Calculated properties

With HSE06, we obtain for nitrogen vacancy near the a-Al2O3/a-Si3N4 interface (depth 5.2 Å from interface 2 into amorphous Si3N4, site bonded to 3 Si, E_F at VBM(a-Si3N4), relative to gas-phase N2 molecules) (remark: one site in one model; not converged with the cell's size; not checked against measurements) a formation energy (charge -3) of 12.39 eV.
Calculations on Al(CH3)2* on Al/Co-terminated CoAl(110) precovered with 6.6 Cl*/nm² (in-plane cell area 0.91 nm²) with rev-vdW-DF2 (remark: this method missed its lab check on clean surfaces) yield a formation energy (against Al(s), CH4(g) and H2(g)) of 0.01 eV.
With optB88-vdW//rev-vdW-DF2, we obtain for CH3O adsorbed on O-precovered Mo(110) with 8.0 O atoms per nm² (in-plane cell area 1.12 nm²) (remark: the same calculation in rev-vdW-DF2 missed its lab check on clean surfaces) a formation energy (against CH4(g), H2O(g) and H2(g)) of -0.64 eV and a change in adsorption energy from the clean surface (positive if weaker) of 0.00 eV.
With rev-vdW-DF2, we obtain for CF2C(O)CC(CF2)O adsorbate on Al/Cu-terminated η2-CuAl(001) slab (axes b < c < a) (remark: this method missed its lab check) a formation energy (against H2O(g), CH4(g), HF(g) and H2(g)) of 8.25 eV.
With HSE06, we obtain for substitutional Ga on the Si site near the interface of SiO2 on the polar faces of Al0.25Ga0.75N (6.0 Å into the amorphous SiO2 from interface 1, the metal face, (0001), of Al0.25Ga0.75N against SiO2, at a site bonded to 4 O, Fermi level at the VBM of Al0.25Ga0.75N, against α-Ga and Si) (remark: one site in one model; a hybrid's energy for a metal is a doubtful reference; not checked against measurements) a formation energy (charge +1) of 5.44 eV and a formation energy (charge 0) of 5.72 eV.
With r²SCAN+rVV10//rev-vdW-DF2, we obtain for CH on the θ-CuAl2(101) surface terminated by Al and Cu (remark: the same calculation in rev-vdW-DF2 missed its lab check) a formation energy (against CH4(g) and H2(g)) of 1.73 eV.
Calculations on dmap adsorbed on Al/Ni-terminated NiAl(110) precovered with 6.4 O per nm² (0.94 nm² cell, dmap: 1-dimethylamino-2-propoxide) with r²SCAN+rVV10//rev-vdW-DF2 (remark: the same calculation in rev-vdW-DF2 missed its lab check on clean surfaces; the search may have missed a lower arrangement of the layer) yield a formation energy (against CH4(g), H2O(g), NH3(g) and H2(g)) of 2.66 eV and a change in adsorption energy from the clean surface (positive if weaker) of -0.74 eV.
Calculations on Ni on Si's site near the interface of pseudomorphic Si0.75Ge0.25 on Si(001) (1.9 Å into the Si from interface 1, at a site bonded to 4 Si, Fermi level at the VBM of Si0.75Ge0.25, against fcc Ni and Si) with HSE06 (remark: one site in one model; a hybrid's energy for a metal is a doubtful reference; not checked against measurements) yield a formation energy (charge +2) of 2.42 eV, a formation energy (charge +1) of 2.08 eV, a formation energy (charge 0) of 1.91 eV, a formation energy (charge -1) of 2.30 eV and a formation energy (charge -2) of 3.06 eV.
With HSE06, we obtain for an N vacancy near the interface of Si2N2O on Si(001) (1.4 Å into the amorphous Si2N2O from interface 1, at a site bonded to 3 Si, Fermi level at the VBM of Si, against N2 molecules) (remark: one site in one model; includes a wider rearrangement of the stack; not checked against measurements) a formation energy (charge -1) of 4.32 eV.
Calculations on V_Ga near the HfO2/GaN(0001) interface (4.2 Å into the GaN from interface 2, the N face, (000-1), of GaN against HfO2, at a site bonded to 4 N, Fermi level at the VBM of GaN, against α-Ga) with r2SCAN (remark: one site in one model; the defect moves or rebonds away from this site; includes a wider rearrangement of the stack; not converged with the cell's size; not checked against measurements) yield a formation energy (charge +4) of 5.38 eV.
With optB88-vdW//rev-vdW-DF2, we obtain for CHNHC adsorbed on Co/Si-terminated CoSi2(110) (remark: the same calculation in rev-vdW-DF2 missed its lab check) a formation energy (against CH4(g), NH3(g) and H2(g)) of 2.99 eV.
With r2SCAN, we obtain for interstitial O near the interface of Al2O3 on cation-terminated In0.5Ga0.5As(001) (0.7 Å into the In0.5Ga0.5As from interface 2, the lower cation-terminated (001) face of In0.5Ga0.5As against Al2O3, bonded to 1 As + 1 In at charge +2, bonded to 1 Al + 1 Ga + 1 In at charge -2, Fermi level at the VBM of In0.5Ga0.5As, against O2 molecules) (remark: one site in one model; includes a wider rearrangement of the stack; the defect moves or rebonds away from this site; a charge may be bound only by the small cell; its depth differs with its charge; not checked against measurements) a formation energy (charge -2) of -0.92 eV.